a wurtzite ZnO (0001) slab model (space group P63mc, 6 cation layers, no substrate) (2×2 surface unit cell, area 36 Å², 3 F⁻ added to the positively charged face and an equal number of H⁺ to the negatively charged face) was studied in r²SCAN+rVV10 (remark: not checked against measurements), where its polar displacement at the film centre normalised to bulk, projected on the bulk polarisation direction equals 115 %, its modulus of the in-plane polar displacement uIP (cations relative to anions, slab centre) equals 0.000 Å and its polar shift of the cation sublattice against the anion sublattice at the slab center, toward the positive face equals 0.718 Å.